r2SCAN with HSE06 band edges gives Sc₃Au/HfO₂ (remark: a learned potential made the glass; doubtful) a hole injection barrier of 4.50 eV.

r2SCAN+rVV10 gives cubic LaPb₃ (110) on a cubic Ge (110) substrate, coincidence cell 2 a shortest interfacial contact distance of 2.75 angstrom and a dipole-induced potential shift at the interface of -0.687 eV.

r2SCAN+rVV10 gives HgGa2O4 (Fd-3m) a density of 8.24 g/cm^3, a formation energy with respect to competing phases of 42 meV/atom and an E_coh of 4.22 eV per atom.

r2SCAN+rVV10 predicts that cubic PdAs₂ (110) on a cubic Cu (110) substrate, coincidence cell 4 has an interfacial work of separation of 2.29 J m-2, a shortest interfacial contact distance of 2.28 angstrom and a contact potential difference of 0.339 eV.

r²SCAN gives a NiGa/AlP (110) Schottky junction an interfacial energy γ of 0.999 J m-2.

GGA-PBEsol gives Zr₃P (zirconium phosphide) (#62) a bulk elastic modulus of 131 GPa.

r²SCAN predicts that MnFeCoPt (F-43m) has a bulk elastic modulus of 178 GPa.

r²SCAN predicts that 4H-SiC with a Hf₀.₆Nd₀.₄O₁.₁N₀.₄₇ overlayer (remark: a learned potential made the glass) has a density of the insulating layer of 8.15 g/cm^3 and a gate dielectric optical permittivity ε_opt of 4.83.